Computed values

Within TM, tetragonal ordered Hf1.5Ti0.5Pd (P4mm, tetragonal) is found to have a formation energy of -0.46 eV per atom.